DFT results

Within RPBE//r2SCAN+rVV10, a neutral Si atom on As's site in clean GaAs(111)B-2×2 (1.66 nm² cell) (remark: r2SCAN+rVV10 missed its lab check) is found to have a ΔE_seg from layer 5 to an adatom position (negative values favour segregation) of 0.02 eV, an E_seg from atomic layer 5 to a surface-layer site carrying an adatom (negative if favourable) of -0.10 eV, a ΔE(5 → 1, threefold site) for segregation between atomic layers (negative if favourable) of 0.51 eV and a segregation energy E_seg in the third atomic layer relative to the fifth (negative if favourable) of 0.02 eV.